DFT results

crystal & system & theory & remark & result \\
\hline
isolated neutral Y–Ru atom pair & vs. E_cm, classical scattering on the repulsive part of V(r), lowest state found & scalar-relativistic ωB97M-V & not checked against measurements & MTCS at 100 eV 4.43 Å²; MTCS at 300 eV 2.98 Å²; MTCS at 1000 eV 1.72 Å²; MTCS at 3000 eV 0.902 Å² \\
isolated neutral Sc–Ni atom pair & vs. E_cm, classical scattering on the repulsive part of V(r), lowest state found & scalar-relativistic MP2 & not checked against measurements; far from CCSD(T), as second order isn't enough & MTCS at 100 eV 2.96 Å²; MTCS at 300 eV 1.84 Å²; MTCS at 1000 eV 1.00 Å²; MTCS at 3000 eV 0.508 Å² \\
an isolated pair of neutral Cs and Hf atoms & lowest electronic state found, classical scattering by the repulsive part of the potential, by centre-of-mass energy & scalar-relativistic PBE0 & not checked against measurements & MTCS at 100 eV 5.99 Å²; MTCS at 300 eV 3.77 Å²; MTCS at 1000 eV 2.12 Å²; MTCS at 3000 eV 1.19 Å² \\
an isolated pair of neutral Ca and Cu atoms & lowest electronic state found, classical scattering by the repulsive part of the potential, by centre-of-mass energy & scalar-relativistic PBE0 & not checked against measurements & MTCS at 100 eV 3.20 Å²; MTCS at 300 eV 1.90 Å²; MTCS at 1000 eV 1.01 Å²; MTCS at 3000 eV 0.506 Å² \\
isolated neutral H–Ne atom pair & vs. E_cm, classical scattering on the repulsive part of V(r), lowest state found & scalar-relativistic CCSD(T) & not checked against measurements & MTCS at 100 eV 0.406 Å²; MTCS at 300 eV 0.170 Å²; MTCS at 1000 eV 0.0476 Å² \\
isolated neutral C–Cl atom pair & vs. E_cm, classical scattering on the repulsive part of V(r), lowest state found & scalar-relativistic r2SCAN & not checked against measurements & MTCS at 100 eV 2.01 Å²; MTCS at 300 eV 1.06 Å²; MTCS at 1000 eV 0.423 Å²; MTCS at 3000 eV 0.161 Å² \\
isolated neutral S–Kr atom pair & vs. E_cm, classical scattering on the repulsive part of V(r), lowest state found & scalar-relativistic MP2 & not checked against measurements & MTCS at 100 eV 3.97 Å²; MTCS at 300 eV 2.32 Å²; MTCS at 1000 eV 1.11 Å² \\
isolated neutral Ru–La atom pair & vs. E_cm, classical scattering on the repulsive part of V(r), lowest state found & scalar-relativistic CCSD(T) & not checked against measurements; less sure, as one determinant describes the pair poorly & MTCS at 100 eV 4.99 Å²; MTCS at 300 eV 3.42 Å²; MTCS at 1000 eV 1.98 Å² \\
isolated neutral S–Pd atom pair & vs. E_cm, classical scattering on the repulsive part of V(r), lowest state found & scalar-relativistic Hartree-Fock & not checked against measurements & MTCS at 100 eV 3.68 Å²; MTCS at 300 eV 2.33 Å²; MTCS at 1000 eV 1.23 Å²; MTCS at 3000 eV 0.597 Å² \\
an isolated pair of neutral V and Pb atoms & lowest electronic state found, classical scattering by the repulsive part of the potential, by centre-of-mass energy & scalar-relativistic CCSD(T) & not checked against measurements; less sure, as one determinant describes the pair poorly & MTCS at 100 eV 4.93 Å²; MTCS at 300 eV 3.03 Å²; MTCS at 1000 eV 1.64 Å²; MTCS at 3000 eV 0.883 Å² \\
isolated neutral Mg–P atom pair & vs. E_cm, classical scattering on the repulsive part of V(r), lowest state found & scalar-relativistic LDA & not checked against measurements & MTCS at 100 eV 2.57 Å²; MTCS at 300 eV 1.39 Å²; MTCS at 1000 eV 0.633 Å²; MTCS at 3000 eV 0.249 Å² \\
isolated neutral La–Hf atom pair & vs. E_cm, classical scattering on the repulsive part of V(r), lowest state found & scalar-relativistic LDA & not checked against measurements & MTCS at 100 eV 5.52 Å²; MTCS at 300 eV 3.63 Å²; MTCS at 1000 eV 2.11 Å²; MTCS at 3000 eV 1.20 Å² \\
isolated neutral Ga–Sn atom pair & vs. E_cm, classical scattering on the repulsive part of V(r), lowest state found & scalar-relativistic ωB97M-V & not checked against measurements & MTCS at 100 eV 4.48 Å²; MTCS at 300 eV 2.89 Å²; MTCS at 1000 eV 1.60 Å²; MTCS at 3000 eV 0.839 Å² \\
isolated neutral Na–Lu atom pair & vs. E_cm, classical scattering on the repulsive part of V(r), lowest state found & scalar-relativistic ωB97M-V & not checked against measurements & MTCS at 100 eV 3.58 Å²; MTCS at 300 eV 2.05 Å²; MTCS at 1000 eV 1.06 Å²; MTCS at 3000 eV 0.531 Å² \\
isolated neutral Cd–Bi atom pair & vs. E_cm, classical scattering on the repulsive part of V(r), lowest state found & scalar-relativistic LDA & not checked against measurements & MTCS at 100 eV 5.83 Å²; MTCS at 300 eV 3.88 Å²; MTCS at 1000 eV 2.25 Å²; MTCS at 3000 eV 1.26 Å² \\
isolated neutral P–Cd atom pair & vs. E_cm, classical scattering on the repulsive part of V(r), lowest state found & scalar-relativistic MP2 & not checked against measurements & MTCS at 100 eV 3.80 Å²; MTCS at 300 eV 2.35 Å² \\
isolated neutral He–Kr atom pair & vs. E_cm, classical scattering on the repulsive part of V(r), lowest state found & scalar-relativistic Hartree-Fock & the same calculation in r2SCAN missed its lab check on noble gases' repulsion below 80 eV & MTCS at 100 eV 1.65 Å²; MTCS at 300 eV 0.769 Å²; MTCS at 1000 eV 0.277 Å²; MTCS at 3000 eV 0.0969 Å² \\
isolated neutral Sb–Lu atom pair & vs. E_cm, classical scattering on the repulsive part of V(r), lowest state found & scalar-relativistic CCSD(T) & not checked against measurements & MTCS at 100 eV 5.61 Å² \\
isolated neutral S–Lu atom pair & vs. E_cm, classical scattering on the repulsive part of V(r), lowest state found & scalar-relativistic CCSD(T) & not checked against measurements; less sure, as one determinant describes the pair poorly & MTCS at 100 eV 4.01 Å²; MTCS at 300 eV 2.47 Å²; MTCS at 1000 eV 1.30 Å² \\
isolated neutral Si–Pd atom pair & vs. E_cm, classical scattering on the repulsive part of V(r), lowest state found & scalar-relativistic PBE0 & not checked against measurements & MTCS at 100 eV 3.60 Å²; MTCS at 300 eV 2.27 Å²; MTCS at 1000 eV 1.15 Å²; MTCS at 3000 eV 0.552 Å² \\
an isolated pair of neutral Al and P atoms & lowest electronic state found, classical scattering by the repulsive part of the potential, by centre-of-mass energy & scalar-relativistic Hartree-Fock & not checked against measurements & MTCS at 100 eV 2.79 Å²; MTCS at 300 eV 1.47 Å²; MTCS at 1000 eV 0.677 Å²; MTCS at 3000 eV 0.267 Å² \\
isolated neutral Se–La atom pair & vs. E_cm, classical scattering on the repulsive part of V(r), lowest state found & scalar-relativistic PBE0 & not checked against measurements & MTCS at 100 eV 5.36 Å²; MTCS at 300 eV 3.30 Å²; MTCS at 1000 eV 1.79 Å²; MTCS at 3000 eV 0.942 Å² \\
isolated neutral B–K atom pair & vs. E_cm, classical scattering on the repulsive part of V(r), lowest state found & scalar-relativistic ωB97M-V & not checked against measurements & MTCS at 100 eV 2.06 Å²; MTCS at 300 eV 1.04 Å²; MTCS at 1000 eV 0.403 Å²; MTCS at 3000 eV 0.150 Å² \\
isolated neutral Zn–Sr atom pair & vs. E_cm, classical scattering on the repulsive part of V(r), lowest state found & scalar-relativistic CCSD(T) & not checked against measurements; less sure, as one determinant describes the pair poorly & MTCS at 100 eV 4.11 Å²; MTCS at 300 eV 2.49 Å²; MTCS at 1000 eV 1.39 Å²; MTCS at 3000 eV 0.731 Å² \\
isolated neutral O–Sb atom pair & vs. E_cm, classical scattering on the repulsive part of V(r), lowest state found & scalar-relativistic MP2 & not checked against measurements & MTCS at 100 eV 3.13 Å²; MTCS at 300 eV 1.85 Å²; MTCS at 1000 eV 0.904 Å²; MTCS at 3000 eV 0.411 Å² \\
an isolated pair of neutral Xe and Re atoms & lowest electronic state found, classical scattering by the repulsive part of the potential, by centre-of-mass energy & scalar-relativistic MP2 & not checked against measurements & MTCS at 100 eV 5.96 Å²; MTCS at 300 eV 3.85 Å²; MTCS at 1000 eV 2.19 Å²; MTCS at 3000 eV 1.23 Å² \\
isolated neutral Sb–Xe atom pair & vs. E_cm, classical scattering on the repulsive part of V(r), lowest state found & scalar-relativistic Hartree-Fock & not checked against measurements & MTCS at 100 eV 6.33 Å²; MTCS at 300 eV 3.90 Å²; MTCS at 1000 eV 2.18 Å²; MTCS at 3000 eV 1.15 Å² \\
an isolated pair of neutral As and La atoms & lowest electronic state found, classical scattering by the repulsive part of the potential, by centre-of-mass energy & scalar-relativistic r2SCAN & not checked against measurements & MTCS at 100 eV 5.20 Å²; MTCS at 300 eV 3.21 Å²; MTCS at 1000 eV 1.75 Å²; MTCS at 3000 eV 0.921 Å² \\
an isolated pair of neutral S and Cu atoms & lowest electronic state found, classical scattering by the repulsive part of the potential, by centre-of-mass energy & scalar-relativistic CCSD(T) & not checked against measurements & MTCS at 100 eV 2.92 Å²; MTCS at 300 eV 1.77 Å²; MTCS at 1000 eV 0.939 Å² \\
an isolated pair of neutral Cl and Cd atoms & lowest electronic state found, classical scattering by the repulsive part of the potential, by centre-of-mass energy & scalar-relativistic CCSD(T) & not checked against measurements & MTCS at 100 eV 4.04 Å²; MTCS at 300 eV 2.45 Å²; MTCS at 1000 eV 1.31 Å² \\
isolated neutral Fe–Se atom pair & vs. E_cm, classical scattering on the repulsive part of V(r), lowest state found & scalar-relativistic r2SCAN & not checked against measurements & MTCS at 100 eV 3.67 Å²; MTCS at 300 eV 2.32 Å²; MTCS at 1000 eV 1.24 Å²; MTCS at 3000 eV 0.620 Å² \\
isolated neutral Mg–Cd atom pair & vs. E_cm, classical scattering on the repulsive part of V(r), lowest state found & scalar-relativistic CCSD(T) & not checked against measurements & MTCS at 100 eV 3.71 Å²; MTCS at 300 eV 2.22 Å²; MTCS at 1000 eV 1.09 Å²; MTCS at 3000 eV 0.518 Å² \\